A random mixed crystal of Ti0.25Cr0.75B2 [P6/mmm, #191] was studied in DFT (r2SCAN), where its average volume per atom equals 8.0 Å³/atom.
Within DFT (r2SCAN), the Be(Al)-H(i) associate in 2H-AlN is found to have a binding energy E_b for Be(Al)′ + H(i)• → (Be(Al)–H(i))× (positive means attraction) of 1.92 eV and a binding energy E_b for Be(Al)′ + H(i)′ → (Be(Al)–H(i))′′ (positive means attraction) of -0.48 eV.
Within r2SCAN+rVV10 with HSE06 band edges, the Cd(Te) defect in zinc-blende CdTe [F-43m, #216] (remark: further charges may be stable) is found to have a zero-phonon transition energy for hole capture by the q = 0 defect of 0.85 eV, a Franck–Condon relaxation energy on hole trapping by the 0 charge state of 0.51 eV, a mean energy of the phonons coupled to hole capture by a centre of charge 0 of 8 meV, a lower limit of the Huang-Rhys parameter for hole capture at q = 0 of 62.7 and a classical nonradiative hole-trapping barrier (defect charge 0 before capture) of 0.06 eV.
The As(Si) defect in benitoite-type BaSi4O9 (site 6k at 0.45 0.03 0.25) was studied in r2SCAN with HSE06 band edges, where its free-to-bound emission linewidth at room temperature (electron capture in charge state 0) equals 0.93 eV.
Within DFT (r2SCAN), the (101) tetragonal spinel CuCr2O4 surface (Cu-terminated, with 2 O beneath) is found to have an electron work function of 5.92 eV.
Hole self-trapping in monoclinic strontium magnesium uranium oxide (Sr2MgUO6) [P21/c, #14] was studied in DFT (r2SCAN), where its polaron stabilization energy equals 0.44 eV, its trap level above the valence band edge equals 1.09 eV and its lattice distortion energy equals 0.65 eV.
Within hybrid DFT (HSE06), S vacancy in InSbS3 [Pnma] (site 4c at 0.0 0.25 0.88) (remark: further charges may be stable) is found to have an ε(+2/0) − E_v of 1.69 eV and an E_c − ε(+2/0) of 0.45 eV.
Within r2SCAN+U, BaMn4O8 [I4/m] is found to have a magnetization M of 1.08 μB per atom.
Within r2SCAN with HSE06 band edges, P on As's site in Be2Ge2AsP3 [C2] (in the growth that favours it most) is found to have a formation energy at the VBM for charge state 0 of -0.04 eV.
Within DFT (r2SCAN), the (100) face of monoclinic Mn3Pd7 intermetallic [C2/m, #12] (Pd-terminated, with Mn beneath) is found to have a vertical relaxation of surface palladium (negative towards the centre of the slab) of -0.10 angstrom.
Within r2SCAN with HSE06 band edges, the N(As) defect in WZ AlAs (in the growth that favours it most) is found to have a formation energy at the VBM for charge state 0 of 2.10 eV, a formation energy at the VBM for charge state -1 of 4.44 eV and a formation energy at the VBM for charge state -2 of 6.98 eV.
The (111) surface of In4Sb3As [P-43m] (ending in In over Sb3As) was studied in r2SCAN+rVV10, where its electron work function equals 4.71 eV.
Within r2SCAN with HSE06 band edges, Cl on O's site in MgSeO4 [Cmcm] (site 8f at 0 0.24 0.04) is found to have a zero-phonon transition energy for hole capture by the q = 0 defect of 2.67 eV, a Franck–Condon relaxation energy on hole trapping by the 0 charge state of 1.76 eV, a mean energy of the phonons coupled to hole capture by a centre of charge 0 of 39 meV, a lower limit of the Huang-Rhys parameter for hole capture at q = 0 of 45.4, a classical nonradiative hole-trapping barrier (defect charge 0 before capture) of 0.12 eV and a peak photon energy emitted if hole capture by the 0 charge state is radiative of 0.91 eV.
the (10-10) omega-Hf surface (Hf-terminated, with Hf beneath) was studied in DFT (r2SCAN), where its tensile surface stress τ averaged over in-plane directions equals 3.1 N/m.
The V(As) defect in orthorhombic MgSiAsP [I212121, #24] (in the growth that favours it most) was studied in r2SCAN with HSE06 band edges, where its formation energy at the VBM for charge state +3 equals 1.64 eV, its formation energy at the VBM for charge state +2 equals 1.76 eV, its formation energy at the VBM for charge state +1 equals 1.91 eV, its formation energy at the VBM for charge state 0 equals 2.79 eV and its formation energy at the VBM for charge state -1 equals 4.03 eV.
Within DFT (r2SCAN), the S(O)-Sn(Si) associate in low quartz (SiO2) (remark: S_O–Sn_Si(+3) may not be converged) is found to have an ε(+3/+1) − E_v of 0.12 eV.